DFT results

amorphous In-Zn oxide (In:Zn = 1:3), O atom (bonded to 4 Zn; 3.52 Å from the defect) at an O vacancy (charge +2; the missing O was bonded to 1 In and 3 Zn; nearest metals Zn at 2.2 Å, Zn at 2.2 Å, In at 2.6 Å, Zn at 2.6 Å and Zn at 3.5 Å); HSE06 on r2SCAN geometries (remark: such values missed their lab check; a learned potential made the glass); ¹⁷O C_Q 2.58 MHz